At the HSE06-D3(BJ)//r²SCAN+rVV10 level, the reaction Zn* + 2 F* + Hhfac(g) → Zn vacancy + ZnF(hfac)(g) + HF(g) at a top Zn atom (originally bonded to 5 F) on ZnF$_2$ (101) surface (1.32 nm² slab cell) (remark: r2SCAN+rVV10 missed its lab check on which materials etch) shows an overall reaction energy, normalized per atom removed of 2.96 eV. At the ωB97M-V//r²SCAN+rVV10 level, the reaction Sn* + 4 F* + 3 HI(g) → Sn vacancy + SnFI3(g) + 3 HF(g) at a top Sn atom (originally bonded to 5 O and 1 F) on SnO$_2$(110) (rutile, fluorinated, F coverage 9.3 nm⁻²) (1.29 nm² slab cell) (remark: r2SCAN+rVV10 missed its lab check on which materials etch; sensitive to the slab's thickness) shows an overall reaction energy, normalized per atom removed of 3.98 eV. At the HSE06-D3(BJ)//r²SCAN+rVV10 level, the etch reaction ZrF4(s) + 4 HNMe2(g) → Zr(NMe2)4(g) + 4 HF(g) of bulk ZrF4 [C2/c] (remark: only r2SCAN+rVV10 has a lab check's verdict) shows an overall reaction energy, normalized per atom removed of 6.92 eV. At the ωB97M-V//r²SCAN+rVV10 level, the etch reaction CuCl(s) + H2(g) → CuH(g) + HCl(g) of CuCl (bulk) [F-43m] (remark: only r2SCAN+rVV10 has a lab check's verdict) shows an overall reaction energy, normalized per atom removed of 3.40 eV.